Calculated properties

## an O vacancy near the interface of Al2SiO5 on GaN(0001), 4.0 Å into the amorphous Al2SiO5 from interface 1, the Ga face, (0001), of GaN against Al2SiO5, at a site bonded to 2 Al + 1 Si
HISS results
remark: one site in one model; a metastable level in HSE06; a nearby site is lower; a lower state of another sort isn't counted; includes a wider rearrangement of the stack; a lower structure may be missing; the same calculation in HSE06 missed its lab check
transition level above valence band of GaN (+2/+1): 3.94 eV

## Fe_Ga near the SiO₂/GaN polar-face interfaces, distance from interface 1 3.2 Å, within GaN, (0001) Ga-face in contact with SiO₂
HISS results
remark: one site in one model
transition level above valence band of GaN (0/-1): 2.53 eV

## C_N near the Al₂O₃/GaN(0001) interface, distance from interface 1 1.5 Å, within GaN, (0001) Ga-face in contact with Al₂O₃
r²SCAN results
remark: one site in one model; includes a wider rearrangement of the stack; its depth differs with its charge; the same calculation in HSE06 missed its lab check
transition level above valence band of GaN (+3/0): 0.11 eV
transition level above valence band of GaN (+3/-1): 0.18 eV

## Si_N near the Si₃N₄/GaN polar-face interfaces, distance from interface 1 3.9 Å, within GaN, (0001) Ga-face in contact with Si₃N₄
HSE results
remark: one site in one model; a metastable level; includes a wider rearrangement of the stack; this method missed its lab check
transition level above valence band of GaN (+2/+1): 2.55 eV
transition level above valence band of GaN (+1/0): 2.55 eV